Formula  System  Theory  Remark  Result
bare Ru(0001) surface  band of the antisymmetric C-H stretch of CH3 bonded to three Ru (2 modes per cell) at the reacting site after the step SiMe3* → SiMe2* + Me* (earlier: SiMe3(NMe2) dissociates at its bond to NMe2), in-plane cell area of 1.0 nm²  rev-vdW-DF2  not checked against measurements; the product may have lower forms  integrated IR absorption intensity per cell, polarised along the surface normal 0.1 km/mol
otherwise H-passivated (110) surface of Si  band of the bend of GeH bonded to Ge and two Si (2 modes per cell) at the reacting site after the step PH3(g) → PH2* + H* (at two bonded surface atoms (bare Ge and bare Ge)), in-plane cell area of 1.3 nm²  r²SCAN+rVV10  the product may have lower forms  intensity-weighted ⟨ν̃_harm⟩ 576 cm^-1; harmonic vibrational frequency upon H-to-D isotopic substitution 413 cm^-1